Calculations on SnAlLa₆ (P4/mmm) with revPBE yield an electronic density of states near the Fermi level (within about 0.2 eV) of 1.361 states/eV per atom. Calculations on HfTiCN (R3m) (-1.5% [0001] uniaxial strain) with GGA-PBEsol yield an electronic density of states near the Fermi level (within about 0.2 eV) of 0.289 states/eV per atom, an average v_F of 6.741 10⁵ m/s, a strain energy per atom of 3.311 meV/atom and a uniaxial normal stress (compression negative) of -6.576 GPa. Calculations on Al₃Cu (P4/mmm) with GGA-PBE yield an electronic density of states near the Fermi level (within about 0.2 eV) of 0.298 states/eV per atom, an average v_F of 11.11 10⁵ m/s, a direction-averaged Drude plasma frequency of 9.400 eV, an in-plane Drude plasma frequency of 9.932 eV, an intraband plasma frequency ω_p (E ∥ c) of 8.233 eV and a direction-averaged ρλ of 7.358 10⁻¹⁶ Ω m². Calculations on AlBi₂Pd₃Br₂ (I4̄m2) with DFT-LDA yield an electronic density of states near the Fermi level (within about 0.2 eV) of 0.311 states/eV per atom.